Computed values

According to PET-OMat-S (machine-learned potential), a selenium-for-sulfur substitution (SeS) (4-fold site) in Cs2S3 in Cc (1 in 18) has a substitutional energy of 0.03 eV.
According to r2SCAN+rVV10, an oxygen-for-nitrogen substitution (ON) (next to 1 Ge and 3 Zn) in ZnGeN2 in P3m1 (1 in 18) (remark: doubtful: it includes the strain energy of another functional's geometry) has a substitutional energy of -2.44 eV.
At the r2SCAN+rVV10 level, a carbon-for-nitrogen substitution (CN) (next to 6 Sc) in Sc2InN3 in P-3m1 (1 in 12) shows a substitutional energy of 4.15 eV.
According to PET-OMAD-S+D3(BJ) (machine-learned potential), In substituting for Zn in Cu2ZnSnS4 in I-42m (1 in 4) has a substitutional energy of 0.87 eV.
At the PBEsol level, a bismuth-for-hafnium substitution (BiHf) in HfSiO4 in F-43m (1 in 4) (remark: doubtful) shows a substitutional energy of 8.65 eV.
According to revPBE, Ge substituting for As in zinc-blende AlAs in F-43m (1 in 27) (remark: doubtful: it includes the strain energy of another functional's geometry) has a substitutional energy of 1.93 eV.
According to LDA, a gallium-for-tin substitution (GaSn) in TiSnSe4 in P2/m (1 in 4) has a substitutional energy of 0.08 eV.
According to LAK, Ag substituting for Cd (next to 3 Se and 1 Te) in Cd4SSeTe2 in R3m (1 in 16) (remark: doubtful: it includes the strain energy of another functional's geometry) has a substitutional energy of 1.78 eV.
According to PBEsol, a chlorine-for-selenium substitution (ClSe) (site 4 of 4) in Cd7HgSe6Te2 in Amm2 (1 in 12) has a substitutional energy of 0.22 eV.
According to MACE-MPA-0 (machine-learned potential), a zinc-for-lithium substitution (ZnLi) (next to 4 Li, 1 Na and 3 Sc) in NaLi6Sc in R-3m (1 in 24) has a substitutional energy of -0.83 eV.
At the LDA level, a manganese-for-niobium substitution (MnNb) (3-fold site) in Ta2Nb2C3 in R3m (1 in 8) (remark: doubtful: it includes the strain energy of another functional's geometry) shows a substitutional energy of 1.37 eV.
According to PET-MAD-S 1.6 (machine-learned potential), a sulfur-for-selenium substitution (SSe) in permingeatite (Cu3SbSe4) (1 in 16) has a substitutional energy of -0.20 eV.